First-principles data

DFT-PBE gives SnSiO<sub>4</sub>(010) [Cmmm] (film thickness 9.7 Å) an EA of 5.6 eV.
rSCAN gives a nanosheet of MoSSe [Cm] (N = 2 layers) (remark: doubtful) an EA of 4.1 eV.
LAK predicts that a (010)-oriented surface of InGaAl₂P₄ [Cm] (5.9 Å thick film) has an EA of 4.9 eV.
MS2 gives a nanosheet of SnBiSbTe<sub>4</sub> [R3m] (1-layer) (remark: doubtful) an EA of 4.3 eV.
DFT-PBEsol predicts that a sheet of In3GaS4 (remark: doubtful) has an EA of 4.5 eV.
PBE0@PBE gives Pb<sub>3</sub>Sn<sub>2</sub>S<sub>5</sub>(010) [C2/m] (film thickness 5.8 Å) an EA of 2.2 eV.
DFT-PBEsol gives beta-tin(IV) nitride(0001) (film thickness 5.2 Å) an EA of 5.6 eV.
PBE+D3(BJ)+SOC predicts that the (10-10) surface of wurtzite GaP [P63mc] (10.1 Å film) has an EA of 3.8 eV. Experiment gives GaP (cubic, F-43m) an electron affinity of 4 eV.
DFT-PBEsol gives HZO(010) [P2<sub>1</sub>/m] (film thickness 5.4 Å) an EA of 2.8 eV.
HSE06@PBE predicts that MgZnTe<sub>2</sub>(11-20) [R3m] (film thickness 8.8 Å) has an EA of 3.1 eV.
AM05 predicts that the (010) surface of MgSnO2 [P21/m] (3.5 Å film) has an EA of 2.7 eV.
DFT-PBEsol predicts that alpha-bismuth(0001) (film thickness 3.9 Å) has an EA of 4.2 eV.
DFT-PBE gives a nanosheet of Zr<sub>2</sub>TiSe<sub>6</sub> an EA of 5.3 eV.
HSE06@PBE gives yttrium tantalate(100) [P2<sub>1</sub>] (film thickness 15.3 Å) an EA of 3.2 eV.
DFT-PBEsol gives the (010) surface of Al4P3As [Cm] (9.8 Å film) an EA of 4.8 eV.
HSE06@PBE gives the (010) surface of Be2CdZnTe3Se [Cm] (8.2 Å film) an EA of 3.0 eV.
DFT-PBE gives a nanosheet of PbSnBr<sub>6</sub> [R3] (N = 2 layers) (remark: doubtful) an EA of 5.3 eV.
DFT-PBE gives GeSi<sub>2</sub>(001) [C2/c] (6.5 Å layer with hydrogen surface passivation) an EA of 3.6 eV.
DFT-PBEsol gives the (010) surface of Ta2O5 [Cmmm] (13.0 Å film) an EA of 4.7 eV. Experimentally, Ta2O5 (phase not stated) has an electron affinity of 3.3 eV.
DFT-PBE gives the (001) surface of alpha-cristobalite-like CO2 [P41212] (9.9 Å film) an EA of 3.6 eV.
DFT-PBE predicts that Li<sub>3</sub>PS<sub>2</sub>Se<sub>2</sub>(110) [Fmm2] (film thickness 5.8 Å) has an EA of 3.2 eV.
DFT (LDA) predicts that InGaSbAs(11-20) [R3m] (film thickness 8.6 Å) has an EA of 4.1 eV.
DFT-r2SCAN predicts that a sheet of SnHfO3 [R-3] (2 layers) has an EA of 2.4 eV.
DFT-PBE predicts that Hg<sub>2</sub>ZnS<sub>2</sub>Se(11-20) [P3m1] (film thickness 8.3 Å) has an EA of 4.7 eV.